First-principles data

When the (100) surface of orthorhombic Ru4SiP in Pmn21 is calculated with RPBE, the adsorption energy of N by RPBE is -0.63 eV, the adsorption energy of O by RPBE is -0.13 eV and the adsorption energy of N less that of O by RPBE is -0.51 eV.

When the (001) surface of tetragonal CaSm2SnC in P4/mmm is calculated with RPBE, the adsorption energy of N by RPBE is -1.27 eV.

We ran RPBE on the (001) surface of Rh6SiAsP in Imm2 and found that its adsorption energy of N by RPBE is 0.14 eV, its adsorption energy of O by RPBE is 0.64 eV and its adsorption energy of N less that of O by RPBE is -0.50 eV.

When the (001) surface of AcNiBC in P4/nmm is calculated with RPBE, the adsorption energy of N by RPBE is -0.99 eV, the adsorption energy of O by RPBE is -0.60 eV and the adsorption energy of N less that of O by RPBE is -0.39 eV.

We ran RPBE on the (20-21) surface of hexagonal SrRu6P4 in P-6m2 and found that its adsorption energy of N by RPBE is -1.33 eV.

We ran RPBE on the (10-10) surface of DyRu3B2 in P6/mmm and found that its adsorption energy of N by RPBE is -1.29 eV.